Formula, Symmetry, Method, Remark, Result
monoclinic ZrTi2VO8, "Cm, #8", r²SCAN, -, average distance from the Zr site to its 6 nearest neighbors 2.081 Å
hexagonal GaBNAs, "P-6m2, #187", PBE+D3(BJ), without LO-TO splitting, highest-frequency Γ mode without LO–TO splitting 911 cm^-1